Q: What does r²SCAN give for Pd on Si's site in diamond cubic Si [Fd-3m] (net spin 1 μB at charge +1 and 0 μB at charge 0) (remark: the spin is unsure)?
A: The mass-weighted lattice relaxation ΔQ between the +1 and 0 charge states is 3.09 amu^½ Å and the max. atomic displacement, +1/0 is 0.18 Å.